First-principles data

[r2SCAN] hafnium germanate (001) surface (I4₁/a), thickness t = 5.3 Å: surface energy per unit area = 1.15 J/m²
[MACE-MPA-0 (machine-learned potential)] aluminum orthotantalate (001) surface (C2/m), thickness t = 12.3 Å: surface energy per unit area = 0.77 J/m²
[r2SCAN+D3(BJ)] ordered Mg₀.₂₅Cd₀.₇₅O (010) surface (Amm2), thickness t = 4.3 Å (remark: doubtful: it includes the strain energy of another functional's geometry): surface energy per unit area = 2.43 J/m²
[PBEsol] Cu₆Zn (112̄0) surface (R3̄m), thickness t = 5.1 Å: surface energy per unit area = 1.75 J/m²
[PBEsol] copper diselenide (100) surface (Pnnm), thickness t = 7.5 Å: surface energy per unit area = 0.58 J/m²
[optB88-vdW] β-trisilicon tetranitride (0001) surface, thickness t = 4.4 Å (remark: doubtful: it includes the strain energy of another functional's geometry): surface energy per unit area = 3.13 J/m²; vs experimental value: Si3N4 (phase not stated): mean surface energy = 1.8 J/m² (powder, clean, not oxidised)
[LDA] cristobalite-like GeSe2 (I-42d), (110) surface, 8.1 Å film (remark: doubtful: it includes the strain energy of another functional's geometry): surface energy per unit area = 0.63 J/m²
[r2SCAN] Ti3Ag (Pm-3m), (111) surface, 4.7 Å film: surface energy per unit area = 1.84 J/m²
[PBE] KNdO₂ (112̄0) surface (R3̄m), thickness t = 3.6 Å: surface energy per unit area = 0.67 J/m²
[PBEsol+D3] InGaSb2 (P3m1), (11-20) surface, 4.5 Å film (remark: doubtful: it includes the strain energy of another functional's geometry): surface energy per unit area = 0.51 J/m²
[PET-MAD-S 1.6 (machine-learned potential)] Ta₂CuAl (110) surface (Pmmm), thickness t = 4.6 Å: surface energy per unit area = 2.07 J/m²
[PBE] ScTaMnCo (110) surface (P4mm), thickness t = 4.3 Å (remark: doubtful: it includes the strain energy of another functional's geometry): surface energy per unit area = 2.03 J/m²